DFT results

crystal & case & theory & length of the newly formed Se-Si bond in the product [Å] & length of the newly formed H-Si bond in the product [Å] \\
\hline
clean Si(111)-2×2 with adatoms & reaction H2Se(g) → SeH* + H* (dissociative adsorption; SeH goes to the Si adatom and H to the Si rest atom) at an adatom and the nearest rest atom (bare Si and bare Si), 1.54 nm² cell & r2SCAN+rVV10 & 2.30 & 1.49 \\